We ran r²SCAN on In$_{4}$Fr$_{2}$O$_{7}$ [P$\bar{3}$1m, trigonal] and found that its energy separation ΔE to the next valence band is 0.03 eV.
When CuAsO4 [I-4] is calculated with r²SCAN shifted to the HSE06 gap, the calculated onset energy in excess of the band gap E$_{g}$ is 0.22 eV, the direct absorption edge (α = 10 μm⁻¹) is 2.60 eV, the 589 nm absorption coefficient due to k-conserving transitions is 0.00 per μm and the η$_{max}$ of an ideal 0.5 μm thick solar cell (direct transitions only) is 9.6 %.
When walstromite (Ca$_{2}$BaSi$_{3}$O$_{9}$) is calculated with r²SCAN, the elastic tensor component C$_{45}$ is -2.0 GPa, the elastic tensor component C$_{46}$ is 5.4 GPa and the elastic tensor component C$_{56}$ is 4.3 GPa.
We ran r²SCAN+rVV10 on Rb2GeBr4 [I4/mmm] and found that its energy above the convex hull is 28 meV/atom, its cohesive energy of the solid is 3.06 eV atom⁻¹ and its ρ$_{calc}$ is 3.75 g/cm³.
We ran r²SCAN+U+rVV10 on K2WBr4F2 [C2/m] and found that its abs(m$_{spin}$) on W (SOC) is 0.84 μB.
When Au2SiTe3 [Imm2] is calculated with HSE, the calculated E$_{gap}$ is 0.00 eV.
When In$_{2}$Ir$_{2}$Ba [I4/mmm, tetragonal] is calculated with r²SCAN, the magnitude of e²qQ/h at the In site is 16.7 MHz and the position of the highest-frequency peak in the indium NQR spectrum is 2.78 MHz.
We ran r²SCAN on Sr3Co(CN)3 [P63/m] and found that its ΔE$_{f}$ is -0.73 eV atom⁻¹.
We ran r²SCAN on ZrNi4Sn [F-43m] and found that its calculated SOC-corrected band gap is 0.00 eV.
When Sr5In2As6 [Pbam] is calculated with r²SCAN+rVV10, the shortest As–As bond length is 2.51 angstrom, the NN In–As separation is 2.65 angstrom and the NN Sr–As separation is 3.15 angstrom.
We ran r²SCAN+SOC on PbK$_{2}$O$_{3}$ [P6$_{3}$/mcm, hexagonal] and found that its hole-band spin splitting is 0.00 meV, its coefficient α of the SOC-induced valence-band spin splitting is 0.00 eV Å, its spin splitting of the conduction band is 0.00 meV and its spin-splitting parameter α of the conduction band is 0.00 eV Å.
We ran r²SCAN on Hf8Fe2Pt [C2/m] and found that its mean Hf Bader volume is 17.7 Å^3, its mean Fe Bader volume is 21.1 Å^3 and its mean Pt Bader volume is 29.6 Å^3.
When the 99Ru Mössbauer spectrum of Ta2VRu3 [Pmma] is calculated with r²SCAN, the average Mössbauer isomer shift (IS) referenced to ruthenium metal is 0.03 mm/s.
We ran r²SCAN on AgPd [P$\bar{6}$m2, hexagonal] and found that its elastic tensor component C$_{11}$ is 212 GPa, its elastic tensor component C$_{12}$ is 113 GPa, its elastic tensor component C$_{13}$ is 96.6 GPa, its elastic tensor component C$_{33}$ is 237 GPa and its elastic tensor component C$_{44}$ is 34.2 GPa.
When HfMg$_{2}$O$_{4}$ [Fd$\bar{3}$m, cubic] is calculated with HSE, the calculated minimum direct energy gap is 6.29 eV, the calculated SOC-corrected band gap is 6.10 eV and the calculated E$_{g}$^dir (with SOC) is 6.29 eV.
When Cr2Ir3B5 [Imm2] is calculated with r²SCAN, the Drude plasma frequency is 2.37 eV, the r.m.s. Fermi speed is 2.63 ×10⁵ m/s, the ρλ is 24.8 ×10⁻¹⁶ Ω m², the minimum plasma frequency is 1.87 eV, the largest principal plasma frequency is 2.90 eV and the resistivity–mean free path product along the best axis is 16.9 ×10⁻¹⁶ Ω m².
When RhSc$_{3}$B$_{7}$ [Cmcm, orthorhombic] is calculated with r²SCAN, the average net Bader charge per Sc atom is 1.58 e, the average net Bader charge per Rh atom is -0.21 e and the average net Bader charge per B atom is -0.65 e.
When LaFe9Al4 [I4/mcm] is calculated with r²SCAN, the electric field gradient V$_{zz}$ at La is -7.13 ×10²¹ V/m², the electric field gradient asymmetry η at the lanthanum nucleus is 0.00, the magnitude of e²qQ/h at the La site is 35.5 MHz, the position of the highest-frequency peak in the lanthanum NQR spectrum is 7.61 MHz, the electric field gradient V$_{zz}$ at Al is -1.79 ×10²¹ V/m² and the electric field gradient asymmetry η at the aluminum nucleus is 0.09.
When Nb$_{2}$Sm$_{4}$Na$_{2}$K$_{2}$O$_{13}$ [C2/c, monoclinic] is calculated with r²SCAN, the electric field gradient V$_{zz}$ at K is 1.26 ×10²¹ V/m², the electric field gradient asymmetry η at the potassium nucleus is 0.78, the magnitude of e²qQ/h at the K site is 1.84 MHz, the position of the highest-frequency peak in the potassium NQR spectrum is 1.01 MHz, the electric field gradient V$_{zz}$ at Na is 0.69 ×10²¹ V/m² and the electric field gradient asymmetry η at the sodium nucleus is 0.15.
When Tl$_{3}$F$_{4}$ [R$\bar{3}$m, rhombohedral] is calculated with r²SCAN, the NN Tl–F separation is 2.19 angstrom.
We ran r²SCAN on Bi$_{2}$RhMg [P$\bar{3}$m1, trigonal] and found that its elastic tensor component C$_{11}$ is 98.0 GPa, its elastic tensor component C$_{12}$ is 64.3 GPa, its elastic tensor component C$_{13}$ is 50.4 GPa, its elastic tensor component C$_{33}$ is 94.7 GPa, its elastic tensor component C$_{44}$ is 40.7 GPa and its elastic tensor component C$_{14}$ is -7.5 GPa.
When SnZnTi$_{4}$ [C2/m, monoclinic] is calculated with r²SCAN, the shear modulus G is 64.8 GPa, the Young's modulus is 163 GPa, the Poisson's ratio (μ) is 0.26, the ρ$_{calc}$ is 6.04 g/cm³, the bulk modulus is 113 GPa and the universal anisotropy index A^U is 1.7.
When RbAl(SeO4)2 [P-3m1] is calculated with r²SCAN, the NN Se–O separation is 1.61 angstrom, the NN Al–O separation is 1.88 angstrom and the NN Rb–O separation is 3.12 angstrom.
When Sr2CuGa3Al4 [P-4m2] is calculated with r²SCAN, the Fermi-level DOS projected onto Sr 4d orbitals (per eV per Sr atom) is 0.32, the Fermi-level DOS projected onto Cu 3d orbitals (per eV per Cu atom) is 0.097, the Fermi-level DOS projected onto Ga 4s orbitals (per eV per Ga atom) is 0.016, the Fermi-level DOS projected onto Ga 4p orbitals (per eV per Ga atom) is 0.24 and the Fermi-level DOS projected onto Al 3p orbitals (per eV per Al atom) is 0.24.
When Mg$_{3}$Fr$_{2}$S$_{4}$ [Ibam, orthorhombic] is calculated with r²SCAN+rVV10, the occupation n_3p per S atom is 5.4 and the DOS-weighted average of E − E$_{VBM}$ over occupied S 3p states is -1.02 eV.
We ran r²SCAN on MoCoP2 [Pnma] and found that its ε″ (interband, 3 eV) is 17 and its ε″ (interband, 5 eV) is 15.
When In$_{2}$Mg$_{5}$Ca [Immm, orthorhombic] is calculated with r²SCAN (remark: metallic, and in good metals electrons carry most of the heat), the B/G ratio is 1.81, the v$_{l}$ is 4.51 km s⁻¹, the shear-wave speed c$_{s}$ is 2.55 km s⁻¹, the average acoustic velocity is 2.83 km s⁻¹, the T$_{D}$ is 290 K and the lower limit of lattice thermal conductivity is 0.63 W/mK.
We ran r²SCAN on IrY$_{6}$Se$_{5}$ [C2/m, monoclinic] and found that its elastic tensor component C$_{46}$ is 9.3 GPa.
We ran r²SCAN on Zn$_{2}$Ag$_{2}$Sr [I4/mmm, tetragonal] and found that its electric field gradient V$_{zz}$ at Zn is 1.24 ×10²¹ V/m², its electric field gradient asymmetry η at the zinc nucleus is 0.00, its magnitude of e²qQ/h at the Zn site is 3.67 MHz and its position of the highest-frequency peak in the zinc NQR spectrum is 1.10 MHz.
When ZnRhSr$_{6}$ [Amm2, orthorhombic] is calculated with r²SCAN, the occupation n_4d per Rh atom is 9.1, the Rh 4d-band center vs. E$_{F}$ (occupied states) is -1.87 eV, the occupation n_3d per Zn atom is 10 and the Zn 3d-band center vs. E$_{F}$ (occupied states) is -7.23 eV.
We ran r²SCAN on Sn$_{2}$AlPd$_{4}$Sr [R$\bar{3}$m, rhombohedral] and found that its occupation n_5p per Sn atom is 2.9 and its Sn 5p-band center vs. E$_{F}$ (occupied states) is -3.10 eV.
When Bi$_{2}$NiY$_{5}$ [Pnma, orthorhombic] is calculated with r²SCAN+rVV10, the net spin moment with SOC is 1.20 μB per formula unit.